Mg3CdZn4Se8 (Pm) by PBE -> mean electron mass 0.13 m_e
Hf2PdCoSi4 (hafnium palladium cobalt silicide) (Pm, #6), at 3 GPa by PBEsol -> density 8.877 g/cm³, mean distance to the nearest neighbour 2.446 Å, mean distance from the Hf site to its 7 nearest neighbours 2.722 Å
intermetallic Au7Ag3Sn2Bi3 (P3m1, #156), at 4.5 GPa by LDA (VWN) -> density of states within about 0.4 eV of the Fermi level 0.346 states/eV per atom
Be2NbScSi2 (beryllium niobium scandium silicide) (P-3m1, #164), at 4 GPa by PBEsol -> density of states within about 0.2 eV of the Fermi level 0.180 states/eV per atom
Zn3CoBr8, sheet by r²SCAN -> ionization energy 6.97 eV
intermetallic VRu5Co4 (P4/mmm, #123) by revPBE -> calculated band gap 0.00 eV
ZrO2 (P42/nmc) by HSE06 -> calculated band gap 5.71 eV; vs experiment: band gap = 5.8 eV (tetragonal)
ilmenite-type ZnSiO3 by SevenNet-0 (machine-learned potential) -> energy of formation -2.16 eV/atom; vs experiment: ZnSiO3 (phase not stated): formation enthalpy = -294.6 kcal/mol (298 K)
Sn2ZrNbO6 (tin zirconium niobium oxide) (Pmm2, #25), on the lattice of Ge2ZrNbO6 by r²SCAN+rVV10 -> density of states within about 0.2 eV of the Fermi level 0.180 states/eV per atom
NiAuSn8 (C222), +3% uniaxial strain along [001] by PBE -> calculated band gap 0.00 eV
intermetallic CoFePt2Ni4 (Pmmm, #47) by PBEsol (remark: doubtful: it includes the strain energy of another functional's geometry) -> energy of formation -0.09 eV/atom
MgInSe2I (P2/m, #10) by PBE+D3(BJ) (remark: doubtful) -> hole mass (harmonic mean over directions) 0.628 m_e
intermetallic FeMnCdPb (P4mm, #99), at 4.5 GPa by WC -> density of states within about 0.2 eV of the Fermi level 0.868 states/eV per atom, mean Fermi velocity 2.743 10⁵ m/s, spin polarisation near the Fermi level -55.81 %, largest spin moment on one atom 3.418 μB
Mo2SeS3 (P3m1), -0.8% biaxial strain in the (0001) plane by GFN1-xTB (tight binding) (remark: doubtful: it relaxed to a cell whose proportions differ from the given one's by over 8%) -> hole mass (harmonic mean over directions) 1.235 m_e, energy relative to the unstrained cell 1.338 meV/atom, mean in-plane stress, positive in tension -1.474 GPa
SnHfSi2O8 (Imm2, #44), +0.8% biaxial strain in the (001) plane by r²SCAN -> volume 10.2 Å³/atom
MnCl2 (manganese chloride), sheet by revPBE (remark: not the ground state) -> energy of formation -1.27 eV/atom
WMo4C5 (Amm2), +1.6% biaxial strain in the (001) plane, other dimensions held by PBEsol -> density of states within about 0.2 eV of the Fermi level 0.209 states/eV per atom, energy relative to the unstrained cell 15.12 meV/atom, mean in-plane stress, positive in tension 14.37 GPa
SnSiO4 (C2, #5), -3% biaxial strain in the (100) plane by SevenNet-l3i5 (machine-learned potential) -> volume 18.2 Å³/atom
intermetallic La2Pt3Pd3 (P-4m2, #115), +1% biaxial strain in the (100) plane by LDA -> lattice constant c 8.315 Å, density 13.81 g/cm³, mean distance to the nearest neighbour 2.914 Å, shortest distance from Pt to its first shell of neighbours 2.912 Å, longest distance from Pt to its first shell of neighbours 2.954 Å, strain normal to the (100) plane -1.232 %
Pb3S2Te (Cmcm, #63) by PET-OMat-S (machine-learned potential) -> volume 30.0 Å³/atom
AuCuBr2 (gold copper bromide) (P-4m2, #115) by HSE03 -> calculated smallest direct gap 1.203 eV
matlockite (PbFCl) (P4/nmm), +1.5% biaxial strain in the (001) plane by GLLB-SC (remark: doubtful) -> hole mass (harmonic mean over directions) 1.884 m_e
MoS2 (molybdenum sulfide), sheet, +1.6% biaxial strain in its plane by r²SCAN -> ionization energy 6.00 eV
MgZnO2 (magnesium zinc oxide) (R-3m, #166) by PBEsol -> lowest optical phonon at the zone centre (negative if imaginary) 166.6 cm⁻¹, mean electronic relative permittivity 4.030
CdZnSn4O10 (cadmium zinc tin oxide) (Amm2, #38) by r²SCAN (remark: doubtful) -> hole mass (harmonic mean over directions) 1.253 m_e
wurtzite BeO (P63mc, #186), +0.8% biaxial strain in the (10-10) plane by MACE-MPA-0 (machine-learned potential) (remark: without LO-TO splitting) -> top optical phonon 849 cm-1; vs experiment: unstrained BeO (bromellite, P63mc): highest zone-centre phonon = 1097 cm⁻¹ (Raman)
intermetallic FeCoPt (C2/m, #12), +1% biaxial strain in the (100) plane by PBEsol -> lattice constant a 8.557 Å, lattice constant b 2.668 Å, lattice constant c 7.388 Å, density 13.47 g/cm³, mean distance to the nearest neighbour 2.569 Å, shortest distance from Fe to its first shell of neighbours 2.556 Å
ZrTaV2N4 (zirconium tantalum vanadium nitride) (R-3m, #166) by PBEsol -> volume 9.8 Å³/atom
δ′-NbN by PBEsol -> energy of formation -1.36 eV/atom; vs experiment: NbN (phase not stated): formation enthalpy = -236.4 kJ/mol (298.15 K)
SrHg2SnO5 (P3m1) by revPBE+D3(BJ) (remark: doubtful) -> density of states within about 0.2 eV of the Fermi level 0.078 states/eV per atom
intermetallic Pt3Cu (Pmmm, #47), at 7.5 GPa by MEAM (force field) -> volume 14.0 Å³/atom
InBSF4 (F-43m, #216) by SevenNet-0 (machine-learned potential) -> energy of formation -1.84 eV/atom